Simulation summary

PdAs2S4 (P21/c) by r2SCAN+rVV10 -> ΔHf -0.25 eV atom⁻¹
wurtzite InSb (P63mc) by r2SCAN+rVV10 -> ΔHf -0.19 eV atom⁻¹ [experimental value: InSb (cubic, F-43m): formation enthalpy = -30.5 kJ/mol (298 K)]
stannite ZnAg2SiS4 by r2SCAN+rVV10 -> ΔHf -0.57 eV atom⁻¹
Ag2PbCdO4 (C2/m) by r2SCAN -> ΔHf -0.78 eV atom⁻¹
ordered Hf4.5Zr2.5GeO16 (P1) by HSE06 -> ΔHf -3.35 eV atom⁻¹
MnCaGe (P4/nmm) by r2SCAN -> ΔHf -0.62 eV atom⁻¹
V3LaO6 (P21/c) by HSE06 -> ΔHf -2.99 eV atom⁻¹
Ru3Ge2 (I4/mmm) by r2SCAN -> ΔHf -0.07 eV atom⁻¹
Ti3RuGa2Ge3 (I4mm) by r2SCAN -> ΔHf -0.27 eV atom⁻¹
AlSi6 (Imma) by r2SCAN -> ΔHf 0.04 eV atom⁻¹
AuCu2Ge (Pmma) by r2SCAN -> ΔHf 0.00 eV atom⁻¹
Zn3Li2P2H2 (P3m1) by r2SCAN -> ΔHf -0.40 eV atom⁻¹